HfV2N (P4/nmm) by r2SCAN+rVV10 => maximum atomic magnetic moment μ$_{max}$ 1.28 Bohr magnetons, volume magnetization μ$_{0M}$ 0.00 T, magnitude of the spin polarization at the Fermi level 0.0 %
trigonal WB$_3$ (tungsten triboride) (P$\bar{3}$m1), (10$\bar{1}$0) slab by r²SCAN => work function Φ 4.96 eV
GaN: GaN with 1 C and 1 O added, and 1 N removed, in charge state +2, structure e9d38c by our DFT code (PBEsol) => E − E$_{initial}$ -4.56 eV
NiRhSb2Te2 (P-1) by PBEsol => ΔE$_f$ -0.36 eV/atom
cubic Li$_3$P (lithium phosphide) (Fm$\bar{3}$m) by r2SCAN+rVV10 => ΔE$_f$ -0.76 eV/atom
tetragonal PrCoSn$_3$ (I4mm) by r²SCAN => cell volume per atom 23.5 Å³ per atom
A-type Y2O3 (P-3m1), (0001) surface by r²SCAN => surface formation energy 0.91 J/m2; vs experimental value: Y2O3 (cubic, Ia-3): mean surface energy 1.66 J/m² (surface enthalpy)
tetragonal LaRh$_2$Ge$_2$ (I4/mmm) by r²SCAN => cell volume per atom 18.7 Å³ per atom
rhombohedral Tl$_2$AlBO$_4$ (R3) by HSE06 => net spin moment 0.00 μ_B/atom
0.7 µm of AlIn3P4, doped to 1e15 cm⁻³ by VASP (mBJ) => V$_{BR}$ 47.8 V, electron impact ionization threshold 3.37 eV
Na8HgCd3Br16 (Pm) by G₀W₀@r2SCAN => computed electronic energy gap E$_g$ in the G0W0 approximation 4.23 eV
EuCd2As2 (P-3m1) by r2SCAN+rVV10 => ρ$_{calc}$ 7.10 g/cm3, energy relative to competing phases -82 meV per atom, E$_{coh}$ 3.02 eV/atom, D(E$_F$) 0.04 per eV per atom
tetragonal FeAsO$_4$ (ferric arsenate) (I$\bar{4}$) by two-component LDA => lifetime of delocalized positrons in the perfect lattice 273 ps
Si, doped with 10^18.7 cm⁻³ Ga and 10^20 cm⁻³ Sn, grown at 1200 °C with 10^0 bar of hydrogen by VASP (PBEsol with hybrid band edges) => log10 of the hole concentration in cm⁻³ 18.57
ThRu3Si2 (P6/mmm) by r2SCAN+rVV10 => ρ$_{calc}$ 10.08 g/cm3, energy relative to competing phases 58 meV per atom, E$_{coh}$ 6.78 eV/atom, D(E$_F$) 0.52 per eV per atom
cubic Rb$_4$ICl$_3$ (Im$\bar{3}$m) by r²SCAN => r2SCAN electronic dielectric constant 2.69
monoclinic Pb(AsF$_6$)F$_3$ (C2/c) by r²SCAN => ρ$_{calc}$ 4.91 g/cm3, energy relative to competing phases 14 meV per atom, E$_{coh}$ 3.32 eV/atom
tetragonal BaCaPt (I4/mmm) by PBE => ρ$_{calc}$ 6.53 g/cm3, energy relative to competing phases 54 meV per atom, E$_{coh}$ 3.75 eV/atom, D(E$_F$) 0.44 per eV per atom
tetragonal ThURhPt$_3$ (P$\bar{4}$m2) by r²SCAN => net spin moment 0.00 μ_B/atom
TlZnAsS3 (Cmce) by r2SCAN+rVV10 => ρ$_{calc}$ 5.21 g/cm3, energy relative to competing phases 16 meV per atom, E$_{coh}$ 3.25 eV/atom
orthorhombic MgCuGa (Imma) by r²SCAN => cell volume per atom 15.3 Å³ per atom
monoclinic PrNiAs$_2$(001) slab (P2$_1$/m) by learned potential, on a structure that it relaxed and DFT didn't => carbon adatom adsorption energy E$_{ad}$ predicted by an ML potential on its own relaxed structure 2.69 eV, ΔE$_{ads}$ of CH$_3$ (ML potential for both geometry optimisation and energy) 0.47 eV, difference in adsorption energies (C minus CH$_3$) from geometry optimisation with a machine-learned force field 2.22 eV
orthorhombic BaSc$_4$Ru$_2$Sb (Cmcm) by PBE => net spin moment 0.00 μ_B/atom
alpha-sodium aluminium hydride by r²SCAN => ρ$_{calc}$ 1.32 g/cm3, energy relative to competing phases -14 meV per atom, E$_{coh}$ 2.54 eV/atom; vs experimental value: density 1.28 g/cm³ (tetragonal)
fluorite-type lanthanum dihydride(111) slab (Fm$\bar{3}$m) by PBE => work function Φ 2.57 eV
cubic Zn$_4$B$_6$O$_{13}$ (I$\bar{4}$3m) by r²SCAN => ρ$_{calc}$ 4.26 g/cm3, energy relative to competing phases -32 meV per atom, E$_{coh}$ 5.74 eV/atom
tetragonal AcPtSi (I4$_1$md) by r²SCAN => net spin moment 0.00 μ_B/atom
hexagonal Sc$_2$CSe (P6$_3$/mmc) by r²SCAN => computed bandgap energy 0.00 eV
monoclinic CoFe$_2$Se$_4$ (C2/m) by r²SCAN => ρ$_{calc}$ 5.80 g/cm3, E$_{coh}$ 3.75 eV/atom, D(E$_F$) 0.37 per eV per atom
GaAs grown in a hydrogen ambient (10^−2 bar, 750 °C, anion share 0.2) with Zn at a doping level of 10^18.1 cm⁻³ and given a post-growth anneal at 500 °C by HSE (33% exact exchange) with charged-cell correction => acceptor ionization energy 0.0236 eV
tetragonal SrZnSb$_2$ (P4/nmm) by r2SCAN+rVV10 => ρ$_{calc}$ 5.98 g/cm3, energy relative to competing phases 5 meV per atom, E$_{coh}$ 2.97 eV/atom, D(E$_F$) 0.12 per eV per atom
tetragonal Rb$_5$GdO$_4$ (I$\bar{4}$m2) by r²SCAN => ΔE$_f$ -1.74 eV/atom